When SiO2 (space group I-42d, tetragonal) is calculated with G₀W₀@r2SCAN, the calculated least direct gap by G0W0 with spin-orbit coupling is 9.80 eV and the calculated excess of the least direct gap over the band gap by G0W0 with spin-orbit coupling is 0.00 eV.